Computed values

r²SCAN ΔSCF on r²SCAN+rVV10 geometries predicts that an S atom (in SH; bonded to H, and to Si of the surface) of reacted H2S (split into SH (on Si) and H (on Si)) on clean (010)-oriented NiSi surface (Pnma convention, b shorter than a and c) (surface coverage 0.89 nm⁻²) (remark: not checked against measurements; the thin slab distorts; the surface is metastable, as it has a lower form; other products may be lower) has a XPS chemical shift of S 2p3/2 vs. S bonded to 2 H in H₂S(g) (adsorbate-free surface work function added) of -3.41 eV, an initial-state S 2p3/2 binding energy shift (vs. S bound to 2 H in gaseous H₂S, work function of the adsorbate-free surface added) of 0.11 eV and a screening contribution to the S 2p3/2 binding energy shift with respect to S bound to 2 H in gaseous H₂S, with the work function of the adsorbate-free surface added of -3.52 eV.
PBEsol ΔSCF on r²SCAN+rVV10 geometries predicts that an S atom (in SH; bonded to H, and to 3 Ru of the surface) of the adsorbed product of the step H2S → SH* + H* (H2S dissociates at a bond to H) on O-precovered Ru(0001) (0.25 ML, hcp sites, 2×2) (surface coverage 0.99 nm⁻²) (remark: not checked against measurements; the product may have lower forms) has a XPS chemical shift of S 2p3/2 vs. S bonded to 2 H in H₂S(g) (adsorbate-free surface work function added) of -2.31 eV.
r²SCAN ΔSCF on r²SCAN+rVV10 geometries gives an S atom (bonded to 3 Rh of the surface) of adsorbed atomic S on pristine Rh(111) (surface coverage 1.01 nm⁻²) (remark: not checked against measurements) a XPS chemical shift of S 2p3/2 vs. S bonded to 2 H in H₂S(g) (adsorbate-free surface work function added) of -3.51 eV, an initial-state S 2p3/2 binding energy shift (vs. S bound to 2 H in gaseous H₂S, work function of the adsorbate-free surface added) of 1.27 eV and a screening contribution to the S 2p3/2 binding energy shift with respect to S bound to 2 H in gaseous H₂S, with the work function of the adsorbate-free surface added of -4.78 eV.
HSE06 ΔSCF on r²SCAN+rVV10 geometries predicts that an S atom (in a molecule with no bond to the surface; bonded to H and C) of intact adsorbed PhSH on amorphous SiO₂ surface at a coverage of 4.1 Si-CH₃ groups per nm² (surface coverage 0.69 nm⁻²) (remark: not checked against measurements; one small patch, and a learned potential made the glass) has a core-level S 2p3/2 binding-energy shift (relative to S bonded to H and C in gaseous PhSH) of -1.10 eV.